Simulation summary

Task: estimate the DFT-HSE06 result for Zr-site Y in m-zirconia (charge 0, spin 1/2, about C1 symmetry, nucleus: O with 2 Zr at 2.17 to 2.19 Å and 1 Y at 2.37 Å, with the most spin) (remark: a lower, rearranged state exists).
Answer: ¹⁷O A_iso -42.9 MHz, axial component of the ¹⁷O hyperfine tensor, (A∥ − A_iso)/2 -121 MHz, ¹⁷O quadrupole coupling constant -14.8 MHz, nuclear quadrupole coupling asymmetry η 0.26, integrated spin magnetization in the atom's Voronoi volume 0.825 electrons and s-projected spin magnetization within the atom's PAW sphere 0.011 electrons

Q: What does DFT-HSE06 give for a defect pair of O-site F and O-site C in ferroelectric orthorhombic hafnium oxide (charge +2, spin 1/2, on the O site with 3 Hf at a mean 2.10 Å and the O site with 3 Hf at a mean 2.10 Å, about C1 symmetry, nucleus: O with 3 Hf at 2.04 to 2.12 Å, 2.71 Å from the atom with the most spin) (remark: the electron may be partly the host's own)?
A: The ¹⁷O A_iso is -7.42 MHz, the axial component of the ¹⁷O hyperfine tensor, (A∥ − A_iso)/2 is -3.22 MHz, the ¹⁷O quadrupole coupling constant is 1.89 MHz, the nuclear quadrupole coupling asymmetry η is 0.37, the integrated spin magnetization in the atom's Voronoi volume is 0.023 electrons and the s-projected spin magnetization within the atom's PAW sphere is 0.001 electrons.